{"compound": "NaCu4Cd2Ga5", "space_group": "P4/mbm", "system": "(201) surface", "method": "r2SCAN", "work function φ [eV]": 3.79}
{"compound": "cubic Sc₄SbAs₃", "space_group": "Pm-3m", "method": "r²SCAN+rVV10", "heat of formation [eV/atom]": -1.44}
{"compound": "orthorhombic BaSrCaONF", "space_group": "Pnma", "method": "HSE06", "magnetic moment [μB/atom]": 0.00}
{"compound": "orthorhombic Pd₂Cu₃Hg₂ intermetallic", "space_group": "Cmmm", "system": "(010) surface plane", "method": "the study of adsorption in BEEF-vdW (on RPBE's structures)", "BEEF-vdW ensemble uncertainty in the O adsorption energy [eV]": 0.16, "standard deviation σ_BEEF of the binding energy of adsorbed OOH [eV]": 0.25, "BEEF-vdW ensemble spread of the difference between the O* and OOH* binding energies [eV]": 0.17}
{"compound": "Cd3TeSe2", "space_group": "Fdd2", "method": "r²SCAN+rVV10", "modulus of elasticity in shear [GPa]": 14, "Young modulus [GPa]": 39}
{"compound": "YCoNi3B", "space_group": "P6/mmm", "method": "r2SCAN", "remark": "the magnetic order is undecided", "largest atom-resolved magnetic moment [μ_B]": 1.85, "μ_0M [T]": 0.00, "abs((N_↑ − N_↓)/(N_↑ + N_↓)) at E_F [%]": 0.00, "magnetic energy difference ΔE = E_other − E_FM (lowest-energy other order) [meV per magnetic atom]": -3}
{"compound": "monoclinic Nb₉C₆Sb₂", "space_group": "Cm", "method": "r2SCAN", "density [g/cm^3]": 7.72, "cohesive energy E_c [eV/atom]": 6.90, "DOS at the Fermi level [per eV per atom]": 0.449}
{"compound": "tetragonal lanthanum yttrium mercury nitride (LaY₅HgN₆)", "space_group": "P4/nmm", "method": "r2SCAN", "heat of formation [eV/atom]": -1.72}
{"compound": "orthorhombic CsCaMgBiTe", "space_group": "Pnma", "method": "HSE06+D3", "average volume per atom [Å³ per atom]": 37.1}
{"compound": "orthorhombic potassium rhenium nitride (KReN₂)", "space_group": "Cmce", "method": "r²SCAN+rVV10", "modulus of elasticity in shear [GPa]": 12, "Young modulus [GPa]": 34}
{"compound": "cubic RuZn₆ intermetallic", "space_group": "Fm-3m", "method": "r2SCAN", "density [g/cm^3]": 7.86, "energy relative to competing phases [meV atom⁻¹]": -35, "cohesive energy E_c [eV/atom]": 2.32, "DOS at the Fermi level [per eV per atom]": 0.41}
{"compound": "Zr4SiC2N3", "space_group": "P3m1", "method": "r2SCAN", "magnetic moment [μB/atom]": 0.00}